Computed values

Formula; Case; Method; Remark; Result
hydroxylated α-cristobalite SiO2(101) (single silanols, 4.9 OH/nm²); "band of the Hf-O stretch of OH bonded to Hf (mixed with the motion of the slab's own bonds; the highest in wavenumber of 3 such; one mode per cell) at the reacting site before the step Hf-O-H* + HfCl4 → Hf-O-HfCl3* + HCl (earlier: HfCl4 binds at O-H and loses Cl as HCl, then H2O replaces the grafted group's Cl with OH, releasing HCl (three times)), cell area 1.6 nm²"; rev-vdW-DF2; "not checked against measurements; less sure, as it couples to atoms that were held"; infrared intensity (per cell, field normal to the surface) 7.9 km/mol
Si(100)-(2×1) with 0.5 ML NH2 and 0.5 ML H (one of each on every dimer, NH2 all on one side of the row); band of the antisymmetric N-H stretch of NH2 bonded to Si (4 modes per cell) at the reacting site before the step N-H* + HfCl4 → N-HfCl3* + HCl, cell area 1.2 nm²; PBEsol; not checked against measurements; infrared intensity (per cell, field normal to the surface) 3.8 km/mol
β-Si3N4(0001) with 6.0 NH2/nm² and 6.0 NH/nm²; "band of the scissor of NH2 bonded to Mo (one mode per cell) at the reacting site after the step N-MoF5* + NH3 → N-MoF4(NH2)* + HF (earlier: MoF6 binds at N-H and loses F as HF; one surface proton had also moved), cell area 1.5 nm²"; PBEsol; "not checked against measurements; the product may have lower forms"; infrared intensity (per cell, field normal to the surface) 19 km/mol
hydroxylated (-111) surface of monoclinic HfO2 with 2.3 terminal OH/nm² and 2.3 bridging OH/nm²; "band of the C-O stretch of CO bonded to Mo (the higher in wavenumber of 2 such; one mode per cell) at the reacting site after the step Mo(CO)6 → Mo(CO)5* + CO, cell area 1.3 nm²"; PBEsol; "not checked against measurements; the product may have lower forms; rough, from few k-points"; infrared intensity (per cell, summed over both in-plane directions) 97 km/mol